Computed values

Calculations on InGa7O12 (P-1) with r2SCAN yield an electron Frohlich coupling of 1.22, an electron polaron binding of 87 meV, an electron polaron mass of 0.32 m_e, a hole Frohlich coupling of 5.79 and a mean longitudinal polar phonon of 70 meV.
With r2SCAN+rVV10 and r2SCAN, we obtain for Ca2SnTe3 (Immm) an electron Frohlich coupling of 1.06, an electron polaron binding of 19 meV, an electron polaron mass of 0.18 m_e, a hole Frohlich coupling of 1.41, a hole polaron binding of 25 meV and a hole polaron mass of 0.44 m_e.
Calculations on SrAl2C2 (P-3m1) with r2SCAN yield an electron Frohlich coupling of 0.666, an electron polaron binding of 40 meV, an electron polaron mass of 0.43 m_e, a hole Frohlich coupling of 0.888, a hole polaron binding of 53 meV and a hole polaron mass of 0.96 m_e.
Calculations on PtGeS (Pca21) with r2SCAN yield an electron Frohlich coupling of 0.159, an electron polaron binding of 4.8 meV, an electron polaron mass of 0.25 m_e, a hole Frohlich coupling of 0.219, a hole polaron binding of 6.6 meV and a hole polaron mass of 0.43 m_e.